First-principles data

crystal & symmetry & system & method & remark & formation energy E$_{f}$ [eV] \\
\hline
Sr2ZrRuO6 & I4/m & neutral O vacancy (6-fold site), 30-atom cell, from the pure elements & MACE-MPA-0 (machine-learned potential) & - & 4.5 \\
Ge$_{5}$N$_{8}$Si & R$\bar{3}$m, rhombohedral & neutral germanium-site vacancy (6-fold site), 28-atom cell, chemical potentials of the pure elements & LDA & doubtful: it includes the strain energy of another functional's geometry & 7.9 \\
PtS$_{4}$Se$_{4}$Sn$_{2}$Zr & - & neutral tin-site vacancy in a sheet, 36-atom cell, chemical potentials of the pure elements & PET-OMAD-S+D3(BJ) (machine-learned potential) & - & 3.4 \\
L10 PdPt & - & neutral oxygen interstitial, Pt-rich limit, 32-atom supercell & GGA-PBEsol & - & 1.4 \\